Calculated properties

formation of the [SbF(OH)3]⁻ anion by H⁺ release from aqueous [SbF(OH)2(H2O)]; ωB97M-V/SMD//B3LYP-D4 with 12 explicit outer waters (remark: this method missed its lab check; the method's mean absolute error on like measurements is 1.6 log units); pKa at 25 °C 6.6; standard Gibbs energy of reaction at 25 °C 37.6 kJ/mol
gas-phase DEA pathway from AlO(OH) to the fragment anion OH⁻ and its neutral counterpart AlO; PBE0-D3(BJ)//ωB97X-D3(BJ) (remark: not checked against measurements); thermochemical threshold energy at 0 K 3.00 eV